{"formula": "NbWRuCu5", "sg": "Pmm2", "case": "on the lattice of NbWRuCo5", "xc": "DFT-LDA", "density of states N(E) averaged over approximately EF ± 0.2 eV [states/eV per atom]": 0.889}
{"formula": "Ti₄TaCrGe₄", "sg": "P3m1, No. 156", "xc": "r2SCAN meta-GGA", "density of states N(E) averaged over approximately EF ± 0.2 eV [states/eV per atom]": 0.460, "spin polarization near the Fermi level [%]": -38.18, "maximum site-projected spin moment [μB]": 2.991}
{"formula": "AgO₂F", "sg": "C222₁, No. 20", "xc": "r2SCAN+D3(BJ)", "density of states N(E) averaged over approximately EF ± 0.2 eV [states/eV per atom]": 0.143}
{"formula": "PbRhO3", "sg": "P63/mmc", "xc": "TPSS", "density of states N(E) averaged over approximately EF ± 0.2 eV [states/eV per atom]": 0.554}
{"formula": "HfVCoSi₂", "sg": "I4̄m2, No. 119", "case": "with the lattice vectors of HfZrCoSi₂", "xc": "DFT-LDA", "density of states N(E) averaged over approximately EF ± 0.2 eV [states/eV per atom]": 1.159, "spin polarization near the Fermi level [%]": 56.02, "maximum site-projected spin moment [μB]": 1.806, "E_MAE (easy axis > 0) [meV/atom]": 0.099, "uniaxial magnetocrystalline anisotropy constant Ku (positive for easy axis) [MJ/m³]": 1.009, "atomic orbital magnetic moment (most magnetic element) [μB]": -0.070}
{"formula": "Ti₃Ta₃Si₄", "sg": "Amm2, No. 38", "xc": "DFT (PBEsol)", "density of states N(E) averaged over approximately EF ± 0.2 eV [states/eV per atom]": 0.344}
{"formula": "Cr2Fe5Pd3", "sg": "P2/m", "case": "+3.38% shear strain between [001] and [010]", "xc": "DFT (PBEsol)", "remark": "doubtful", "density of states N(E) averaged over approximately EF ± 0.2 eV [states/eV per atom]": 0.998, "spin polarization near the Fermi level [%]": -20.41, "maximum site-projected spin moment [μB]": 2.858, "energy relative to the unstrained structure [meV/atom]": 3.547, "tangential stress [GPa]": 2.731}
{"formula": "MgPt₄Zn₃", "sg": "I4/mmm, No. 139", "case": "+1.2% isotropic strain within the (100) plane", "xc": "SOGGA", "density of states N(E) averaged over approximately EF ± 0.2 eV [states/eV per atom]": 0.231, "energy relative to the unstrained structure [meV/atom]": 2.889, "mean biaxial stress (tension positive) [GPa]": 2.627}
{"formula": "LuNiP2", "sg": "P4/nmm", "xc": "r2SCAN meta-GGA", "density of states N(E) averaged over approximately EF ± 0.2 eV [states/eV per atom]": 0.673}
{"formula": "NiCuAl₄", "sg": "P3m1, No. 156", "case": "-3% isotropic strain within the (101̄0) plane", "xc": "optB88-vdW", "density of states N(E) averaged over approximately EF ± 0.2 eV [states/eV per atom]": 0.335}
{"formula": "HfScIr₂", "sg": "Fm3̄m, No. 225", "xc": "OFR2", "density of states N(E) averaged over approximately EF ± 0.2 eV [states/eV per atom]": 0.769, "average vF [10⁵ m/s]": 4.944}
{"formula": "VCu₃", "sg": "P6₃/mmc, No. 194", "xc": "rev-vdW-DF2", "remark": "not the ground state", "density of states N(E) averaged over approximately EF ± 0.2 eV [states/eV per atom]": 0.909, "spin polarization near the Fermi level [%]": 10.05, "maximum site-projected spin moment [μB]": 1.401}
{"formula": "Co₂NiCu₃Sn₂", "sg": "Pm, No. 6", "case": "+1% strain along [001], no Poisson relaxation", "xc": "r2SCAN meta-GGA", "density of states N(E) averaged over approximately EF ± 0.2 eV [states/eV per atom]": 0.540, "spin polarization near the Fermi level [%]": -29.23, "maximum site-projected spin moment [μB]": 1.623}
{"formula": "W₆NiGa", "sg": "Pm3̄, No. 200", "case": "+2.4% isotropic strain within the (110) plane", "xc": "DFT (PBEsol)", "density of states N(E) averaged over approximately EF ± 0.2 eV [states/eV per atom]": 0.592, "energy relative to the unstrained structure [meV/atom]": 24.23, "mean biaxial stress (tension positive) [GPa]": 10.61}
{"formula": "Pt₅Au", "sg": "P4/mmm, No. 123", "xc": "WC", "density of states N(E) averaged over approximately EF ± 0.2 eV [states/eV per atom]": 1.496}
{"formula": "NpAu₂Ge₂", "sg": "I4/mmm, No. 139", "xc": "r2SCAN meta-GGA", "remark": "not the ground state; doubtful: the cell isn't fully relaxed", "density of states N(E) averaged over approximately EF ± 0.2 eV [states/eV per atom]": 0.265, "spin polarization near the Fermi level [%]": 4.28, "maximum site-projected spin moment [μB]": 3.973}